compound, case, theory, remark, result
amorphous Ga-Zn mixed oxide with a molar Ga-to-Zn ratio of 1:2, "Zn atom (bonded to 4 O; 3.98 Å from the defect) at an O vacancy (charge +2; the missing O was bonded to 1 Ga and 2 Zn; nearest metals Zn at 2.4 Å, Ga at 2.4 Å, Zn at 3.0 Å, Zn at 3.2 Å and Zn at 3.5 Å)", r2SCAN, such values missed their lab check; a learned potential made the glass, C_Q(⁶⁷Zn) 27.9 MHz; EFG asymmetry parameter η 0.70
amorphous phase of In-Ga-Zn-O with 3:1:1 cation stoichiometry, "Zn atom (with a share of the trapped electrons; neighbours O at 2.07, 2.14, 2.19 and 2.27 Å; nearest metal Zn at 2.73 Å; 1.46 Å from the defect) at an O vacancy (charge 0; the missing O was bonded to 2 In and 2 Zn; nearest metals Zn at 1.4 Å, Zn at 1.5 Å, In at 2.4 Å, In at 2.6 Å and Zn at 3.6 Å)", HSE06 on r²SCAN geometries, "such values missed their lab check; a learned potential made the glass; the sign means little, as η is near 1", C_Q(⁶⁷Zn) -9.7 MHz; EFG asymmetry parameter η 0.74
amorphous In-Zn mixed oxide with a molar In-to-Zn ratio of 1:1, "Zn atom (bonded to 4 O; 3.22 Å from the defect) at interstitial H (charge -1; as a hydroxyl; nearest metals Zn at 2.3 Å, In at 2.5 Å, Zn at 2.5 Å, Zn at 2.7 Å and In at 3.0 Å)", LAK on r²SCAN geometries, "such values missed their lab check; a learned potential made the glass; it may ionize in a larger cell; metals trap two of the electrons, and in HSE06 such forms are almost never as stable as charge +1; includes a lasting rearrangement of the glass", C_Q(⁶⁷Zn) 14.3 MHz
amorphous phase of In-Ga-Zn-O with 2:3:1 cation stoichiometry, "Zn atom (bonded to 5 O; 3.20 Å from the defect) at interstitial H (charge -1; as a hydroxyl; nearest metals Zn at 2.3 Å, Ga at 2.5 Å, In at 2.7 Å, In at 3.0 Å and Ga at 3.1 Å)", HSE06 on r²SCAN geometries, "such values missed their lab check; a learned potential made the glass; it may ionize in a larger cell; metals trap two of the electrons, and in HSE06 such forms are almost never as stable as charge +1; includes a lasting rearrangement of the glass", C_Q(⁶⁷Zn) -9.9 MHz
amorphous In-Zn mixed oxide with a molar In-to-Zn ratio of 1:3, "Zn atom (bonded to 4 O; 2.49 Å from the defect) at interstitial H (charge -1; as a hydroxyl; nearest metals In at 2.5 Å, Zn at 2.5 Å, Zn at 2.6 Å, Zn at 2.6 Å and Zn at 2.7 Å)", HSE06 on r²SCAN geometries, "such values missed their lab check; a learned potential made the glass; it may ionize in a larger cell; metals trap two of the electrons, and in HSE06 such forms are almost never as stable as charge +1; includes a lasting rearrangement of the glass", C_Q(⁶⁷Zn) -22.4 MHz
amorphous Ga-Zn mixed oxide with a molar Ga-to-Zn ratio of 1:1, "Zn atom (bonded to 4 O; 3.59 Å from the defect) at an O vacancy holding one H (charge +1; as H on metal; the missing O was bonded to 2 Ga and 1 Zn; nearest metals Ga at 1.8 Å, Zn at 2.0 Å, Ga at 3.1 Å, Ga at 3.5 Å and Zn at 3.6 Å)", LAK on r²SCAN geometries, such values missed their lab check; a learned potential made the glass, C_Q(⁶⁷Zn) 22.9 MHz
a-InGaZnO4 (cooling rate 270 K/ps), "Zn atom (bonded to 5 O; 2.90 Å from the defect) at interstitial H (charge +1; as a hydroxyl; nearest metals Zn at 2.6 Å, In at 2.6 Å, In at 2.7 Å, Zn at 2.9 Å and Ga at 3.2 Å)", r2SCAN, such values missed their lab check; a learned potential made the glass; includes a lasting rearrangement of the glass, C_Q(⁶⁷Zn) 11.3 MHz; EFG asymmetry parameter η 0.38
amorphous In-Zn mixed oxide with a molar In-to-Zn ratio of 1:2, "Zn atom (with a share of the trapped electrons; neighbours O at 1.96, 1.99 and 2.02 Å; nearest metal Zn at 2.49 Å; 4.01 Å from the defect) at interstitial H (charge -1; as a hydroxyl; nearest metals Zn at 2.5 Å, Zn at 2.6 Å, Zn at 2.6 Å, In at 2.7 Å and In at 2.7 Å)", LAK on r²SCAN geometries, "such values missed their lab check; a learned potential made the glass; it may ionize in a larger cell; metals trap two of the electrons, and in HSE06 such forms are almost never as stable as charge +1; includes a lasting rearrangement of the glass", C_Q(⁶⁷Zn) -14.3 MHz; EFG asymmetry parameter η 0.75